First-principles data

We ran r2SCAN+rVV10 on LiReO<sub>2</sub>F<sub>4</sub> (space group P-42<sub>1</sub>m) and found that its monolayer electron affinity is 5.65 eV, its monolayer thickness excluding van der Waals radii is 6.99 Å, its layer strain upon isolation from the bulk is -0.2 %, its bulk layer spacing d is 8.76 Å and its shortest interlayer contact is 2.97 Å.
We ran r2SCAN+rVV10 on KH<sub>2</sub>At (space group P2<sub>1</sub>/m) (remark: The exfoliation energy lies outside the usual range, so it may be wrong) and found that its monolayer electron affinity is 1.48 eV, its monolayer thickness excluding van der Waals radii is 9.25 Å, its bulk layer spacing d is 9.40 Å and its shortest interlayer contact is 2.48 Å.